DFT results

* Si(100)-(2×1), with one F on each dimer atom, etch step (*Si)2(*SiF)SiF + HF(g) → (*Si)(*SiF)SiF2 + *SiH (HF breaking the Si-Si back bond; doped with P; P in place of a subsurface Si, two bonds from the site), 1.18 nm² cell: HSE06-D3(BJ)//r²SCAN+rVV10 (remark: a state is metallic, and so sensitive to the k-mesh; for very heavy doping, and the dopant's effect is uncertain by about 0.1 eV; its electronic state is in doubt; its k-points omit Γ, so the gap may be too wide) theoretical band gap of the thin slab with adsorbed products, including surface states 0.00 eV
* (101) surface of α-cristobalite SiO2 with a single-silanol density of 4.9 nm⁻², etch step (*O)3Si(OH) + H3PO4(g) → (*O)2Si(OH)(OPO(OH)2) + *OH (H3PO4 breaking the Si-O back bond), simulation box with 1.63 nm² in-plane area: HSE06-D3(BJ)//r²SCAN+rVV10 theoretical thin-slab energy gap before the reaction step, taking surface states into account 7.75 eV, HOMO level of the slab before the etch step (E_vac = 0) -9.20 eV, E_LUMO (slab, before reaction, vs. vacuum) -1.44 eV, theoretical energy gap Eg of the thin slab with its surface states at the transition state 7.46 eV, theoretical band gap of the thin slab with adsorbed products, including surface states 7.35 eV